Task: estimate the r²SCAN+rVV10 result for a surface Mo atom (bonded to 10 Mo, and to Cl and Al of the adsorbate; 0.1 Å above the adsorbate-free surface's top heavy atom) beside intact adsorbed AlMeCl2 on pristine molybdenum (110) substrate (coverage = 0.89/nm2) (remark: at best metastable, as a reacted form is lower).
Answer: shortest Mo-Mo bond distance 2.69 Å, upper end of the Mo–Mo bond-length range 3.16 Å, Mo–Cl bond length to the adsorbate 2.54 Å and Mo–Al bond length to the adsorbate 2.95 Å